DFT results

When the lanthanum silver oxide La2Ag2O5 (C2/m, #12) (-4.5% equibiaxial strain in (100), other strain components zero) is calculated with GGA-PBEsol (remark: without LO-TO splitting), the top zone-centre optical mode is 664 cm^-1.

We ran GGA-PBEsol on intermetallic Ir2Pt (Immm, #71) and found that its transverse elastic wave velocity in the polycrystal is 2.830 km s⁻¹ and its θD from elastic constants is 386.2 K.

When ordered Ta0.75Nb0.25AsO (P1, #1) is calculated with BEEF-vdW, the D(E) averaged from about 0.4 eV below to about 0.4 eV above EF is 0.401 states/eV per atom.

We ran r²SCAN on intermetallic Ir3Rh (Pm-3m, #221) and found that its atomic volume is 14.1 Å^3/atom.